Computed values

We ran r2SCAN ΔSCF on r2SCAN+rVV10 geometries on a surface Cu atom (bonded to 9 Cu, and to F of the adsorbate; 0.1 Å above the adsorbate-free surface's top heavy atom; one of 6 alike) beside intact adsorbed IF5 on clean Cu(111) (coverage 1.14 × 10¹⁴ cm⁻²) (remark: its lab check passed, but had no case like this; partly dissociated, with a bond stretched by over 18%) and found that its Cu 2p3/2 core-level binding energy relative to E_F (calibrated against one experimental peak) is 932.40 eV, its Cu 2p3/2 core-level shift with respect to the substrate line is -0.40 eV, its Cu 2p3/2 core-level shift excluding final-state screening, relative to the same line of the substrate is -0.49 eV and its Cu 2p3/2 final-state shift vs. the substrate line is 0.09 eV.